Calculated properties

Crystal; Symmetry; System; Method; Remark; Result
ordered Hf0.5Zr0.5O2; Pc; interstitial N atom, defect with net charge +3 in the polar orthorhombic polymorph, (001) planes occupied alternately by hafnium and zirconium; DFT-r2SCAN; such values missed their lab check, which had only other elements; "Zr 3d binding energy shift relative to defect-free bulk in the initial-state approximation (single atom 2.9 Å from the defect centre) 0.76 eV; Zr 3d binding energy shift relative to defect-free bulk in the initial-state approximation (single atom 3.1 Å from the defect centre) 0.47 eV; Zr 3d binding energy shift relative to defect-free bulk in the initial-state approximation (single atom 3.4 Å from the defect centre) 0.69 eV"
m-zirconium(IV) oxide; -; Al replacing Zr neighboring F replacing O, 0 charge state, on the oxygen site with 3 zirconium neighbors between 2.05 and 2.16 Å; DFT-r2SCAN; such values missed their lab check, which had only other elements; "Zr 3d binding energy shift relative to defect-free bulk in the initial-state approximation (single atom 3.0 Å from the defect centre) -0.03 eV; Zr 3d binding energy shift relative to defect-free bulk in the initial-state approximation (single atom 3.2 Å from the defect centre) 0.26 eV"